{"compound": "clean Cu(111) surface", "system": "surface Cu atom (bonded to 9 Cu, and to Si of the adsorbate; level with the adsorbate-free surface's top heavy atom; one of 2 alike) beside intact adsorbed SiH3, surface coverage 1.14 nm⁻²", "method": "r²SCAN+rVV10", "shortest bond length Cu-Cu [Å]": 2.49, "longest bond length Cu-Cu [Å]": 2.58, "bond length Cu-Si (to the adsorbate) [Å]": 2.44}